Computed values

Crystal  Space group  Method  Formation energy from the elements [eV atom⁻¹]
La2VMoN4  P-6m2  PET-MAD-S 1.6 (machine-learned potential)  -0.96